Calculated properties

[ωB97X-D3(BJ)] gas-phase ligand exchange Cu(Me-amd) + AlH3 → CuH + AlH2(Me-amd), Me-amd: N,N'-dimethylacetamidinate: ΔS_rxn at 298 K and 1 bar = -14.6 J/(mol K)
[r2SCAN] amorphous In-Ga-Zn oxide (In:Ga:Zn = 2:3:1), O atom (bonded to 2 In and 1 Ga; 3.17 Å from the defect) at an O vacancy holding two H (charge +2; as one H on metal and a hydroxyl; the missing O was bonded to 1 In and 2 Ga; nearest metals Ga at 1.9 Å, In at 1.9 Å, Ga at 3.1 Å, Ga at 3.2 Å and Ga at 3.6 Å) (remark: not checked against measurements; a learned potential made the glass; includes a lasting rearrangement of the glass; without the cell's charged background, about 0.2 eV higher per unit of positive charge; with the core hole its sign may differ): O 1s binding energy shift without final-state effects, relative to the O average in the defect-free film = -0.25 eV, initial-state O 1s core-level shift (CLS) from the same atom's binding energy in the pristine structure = 0.12 eV
[ωB97M-V/SMD//B3LYP-D4] intermediate for Si-O bond breaking in SiO₂ wet etching by aqueous F⁻ (cluster model Si(OSiH₃)(OH)₂-OSiH₃), 6 further explicit waters, etchant at 1 mol/L, associative path; at this point: adduct: Si-O WBO (bond to leaving group) = 0.52, net atomic charge of the silicon centre from intrinsic atomic orbitals = 1.89 e, net atomic charge of the leaving O from IAO population analysis = -1.02 e, WBI of the newly formed Si–F bond = 0.48
[r²SCAN+rVV10] F-terminated Ge(100)-(2×1) (one F per dimer atom), etch step (*Ge)2(*GeF)GeF + H(g) → (*Ge)2GeHF + *GeF• (H• breaking the Ge-Ge dimer bond), 1.28 nm² supercell: length of the newly formed Ge–H bond in the product = 1.53 Å
[rev-vdW-DF2 on r²SCAN+rVV10 geometries] one HF molecule on free-standing graphene with a trivacancy, physisorbed (remark: the molecule can also react with the sheet): total spin moment M_s = 1 Bohr magnetons
[LAK on r²SCAN geometries] amorphous In-Ga-Zn-O (In:Ga:Zn = 1:2:1), O atom (bonded to 2 Ga and 1 Zn; 3.22 Å from the defect) at an O vacancy holding one H (charge -1; as H on metal; the missing O was bonded to 1 In and 2 Ga; nearest metals Ga at 1.9 Å, Ga at 1.9 Å, Zn at 3.0 Å, Ga at 3.1 Å and Ga at 3.2 Å) (remark: such values missed their lab check; a learned potential made the glass; it may ionize in a larger cell; metals trap two of the electrons, and in HSE06 such forms are almost never as stable as charge +1; includes a lasting rearrangement of the glass): C_Q(¹⁷O) = -4.77 MHz
[DD-PBE0 on HSE06 geometries] cassiterite (tin dioxide), complex of a substitutional In impurity at the Sn site and a substitutional In impurity at the Sn site, charge +1, spin 3/2, about C1 symmetry, nucleus: In with 6 O at 2.07 to 2.30 Å, part of the defect, 2.29 Å from the atom with the most spin (remark: a lower, rearranged state exists; a state with opposed spins is lower; the ground state is unsure; the isotropic part lacks core polarization): ¹¹⁵In isotropic hyperfine constant = -33.2 MHz, axial component of the ¹¹⁵In hyperfine tensor, (A∥ − a_iso)/2 = -0.71 MHz
[HSE06] wurtzite Zn₀.₆₇Mg₀.₃₃O doped with La (4.17% of cation sites), charge-compensated by cation vacancies (2.08% of cation sites), σ = 0, single SQS configuration, Zn₂₉Mg₁₆La₂O₄₈ (remark: not checked against measurements): squared thickness-mode coupling factor k_t² = 12.9 %
[r²SCAN+rVV10] MgCp2 adsorbed on hydroxylated monoclinic HfO2(001), with 7.6 bridging OH per nm², intact molecule, surface coverage 0.95 nm^-2 (remark: partly dissociated, with a bond stretched by over 18%): Bader net charge on the adsorbed molecule or its fragments = 0.16 e, vacuum level shift upon adsorption = 0.51 eV
[ωB97M-V//r²SCAN+rVV10] (110)-oriented CuCl surface, reaction Cu* + Cl* + Hhfac(g) → Cu vacancy + Cu(hfac)(g) + HCl(g) at a top Cu atom (originally bonded to 3 Cl), surface unit cell of 1.60 nm² (remark: r2SCAN+rVV10 missed its lab check on which materials etch; the whole slab distorted, so it may not be the real surface): overall reaction energy per atom removed = 2.79 eV
[r2SCAN] cubic aluminum (#225), substitutional Ir dopant (remark: not checked against measurements): heat of solution of Ir from bulk iridium = -2.06 eV
[RPBE//r²SCAN+rVV10] H-terminated Si(100)-(2×1) (one H per dimer atom), etch step (*Si)2(*SiH)SiH + F2(g) → (*Si)2SiHF + *SiHF (F2 breaking the Si-Si dimer bond; biaxially strained by -2%), 1.14 nm² supercell (remark: not checked against measurements): reaction energy ΔE at the best site identified (product minus isolated reactants) = -6.90 eV
[optB88-vdW//rev-vdW-DF2] SiHCl₃* → SiHCl₂* + Cl* on F-precovered, Si-terminated tetragonal WSi₂(112) (14.5 F/nm²), 1.24 nm² surface supercell (remark: the same calculation in rev-vdW-DF2 missed its lab check on clean surfaces' barriers; the surface itself rearranges; the layer rearranges into a lower form than its reference; the layer has a lower arrangement that the search missed; counts from the reactant's rearranged layer; the top may be too high, as its layer is in a higher form than the reactant's; may include a further rebuilding of the surface; only an estimate, as no saddle converged): activation energy from the adsorbed reactant = 2.16 eV
[r2SCAN] Be/Si co-doped zinc-blende AlN (25% Be and 25% Si, as fractions of cation sites), σ = 0, single SQS configuration, Al₂₄Be₁₂Si₁₂N₄₈ (remark: not checked against measurements): cell parameter a = 4.229 Å
[r²SCAN molecular dynamics] α-quartz SiO₂(0001) with 9.7 geminal silanol groups/nm², dosed with 2.8 HF/nm², one impact of a neutral 25 eV Ar atom, incident along the normal, on a line that passes 1.49 Å from H 2.4 Å above the top and 1.65 Å from O 1.6 Å above the top, slab at 0 K, depths below the host's highest atom, negative above it (remark: the total energy wasn't well conserved; one trajectory, not a mean): ΔPE at 345.2 fs = 7.75 eV, ΔPE at 385.7 fs = 8.46 eV
[r²SCAN+rVV10//rev-vdW-DF2] ALD surface step HCOOH* + O* → HCOO* + OH* on Mo(110) with 6.2 nm⁻² of preadsorbed O, 1.12 nm² surface supercell (remark: the same calculation in rev-vdW-DF2 missed its lab check on clean surfaces' barriers; the layer rearranges into a higher form than its reference, and a lower one may exist): barrier height from the separately adsorbed reactants = 0.24 eV
[r2SCAN] tetragonal niobium arsenide (#109), suspended (112)-oriented film, 1.13 nm in thickness,, 10 atomic layers thick, different top and bottom surfaces, ordered adsorption of Cl (3.2 atoms/nm²) on the Nb-terminated top only, conduction along [111̄] at 300 K (remark: not checked against measurements; magnetic here, unlike the bulk, perhaps spuriously; functionals differ widely on its moments; very sensitive to the Fermi level): Sharvin conductance per width G_Sh/W at a Fermi-level offset of -0.2 eV = 1.66 G₀/nm, Sharvin conductance per width G_Sh/W at a Fermi-level offset of -0.1 eV = 0.748 G₀/nm, Sharvin conductance per width G_Sh/W at a Fermi-level offset of +0.1 eV = 1.47 G₀/nm, Sharvin conductance per width G_Sh/W at a Fermi-level offset of +0.2 eV = 2.84 G₀/nm
[RPBE//rev-vdW-DF2] elementary step SiH(CH₃)₃* + * → SiH(CH₃)₂* + CH₃* on Cu(111) (remark: a lower path, on which other bonds change too, may exist; only an estimate, as no saddle converged; the reactant is unbound in this method, so this means little): activation energy from the adsorbed reactant = 1.68 eV
[ωB97X-D3(BJ)] initial complex formed between Ta(CH₃)₃Cl₂ and HI in the gas phase before protolytic cleavage to Ta(CH₃)₃ClI and HCl, singlet state: Ta–Cl distance (bond broken in the reaction) = 2.34 Å, Mayer bond order of the Ta–Cl bond broken in the reaction = 1.08, H–I distance (bond broken in the reaction) = 1.61 Å, Mayer bond order of the H–I bond broken in the reaction = 0.96, d(Ta–I) for the bond formed by the reaction = 4.32 Å, bond order (Mayer) of the Ta–I bond formed on going from reactants to products = 0.06
[r²SCAN+rVV10//rev-vdW-DF2] loss of one H atom from adsorbed Ni(C₂H₅)Cl to the surface, forming Ni(C₂H₄)Cl* and H*, on Al-terminated Ni₂Al₃(101̄1) (remark: this method puts whole depositions too far uphill; a bond is so stretched that an adsorbate may be little more than its pieces): ΔE_rxn (species adsorbed separately) = -0.09 eV
[r²SCAN+rVV10] Si₃₀B₈O₇₂ glass (a borosilicate with cation ratio B:Si = 4:15), one N2 molecule, at one cell's bottleneck, in a ring of 6 Si, 2 B and 8 O atoms, centred 1.99 Å from the nearest atom of the undisturbed glass, closest contact N to O 2.64 Å, at the transition state (remark: the glass is a bond-switching model): ω_harm of the guest (highest mode, fixed host) = 2490 1/cm, 2nd highest harmonic frequency of the guest (host atoms fixed) = 270 1/cm, 3rd highest harmonic frequency of the guest (host atoms fixed) = 210 1/cm, 4th highest harmonic frequency of the guest (host atoms fixed) = 110 1/cm, 5th highest harmonic frequency of the guest (host atoms fixed) = 70 1/cm
[optB88-vdW//rev-vdW-DF2] Al(CH₃)₃ adsorbed on the mixed aluminum/rhodium-terminated (110) face of RhAl already carrying 15.8 aluminum adatoms per square nanometer, 1.01 nm² surface supercell (remark: the same calculation in rev-vdW-DF2 missed its lab check on clean surfaces): ΔE_ads (negative for stable adsorption) = -1.18 eV, coverage-induced change in adsorption energy from the clean surface (positive if weaker) = 0.24 eV
[PBEsol] InAs (F-43m), in shear on (110) along [1-10], other stresses relaxed (remark: the same calculation in r2SCAN missed its lab check; another distortion may set in much earlier): ideal shear strength τ_max (first peak of true stress vs. strain) = 3.59 GPa
[r2SCAN] amorphous indium gallium oxide with an atomic In:Ga ratio of 1:1, Ga atom (bonded to 4 O at 1.83 to 1.89 Å), defect-free, melt-quenched sample 5 (remark: such values missed their lab check; a learned potential made the glass; the sign means little, as η is near 1): ⁷¹Ga quadrupole coupling C_Q (eQV_zz/h) = -11.9 MHz, electric field gradient asymmetry parameter = 0.97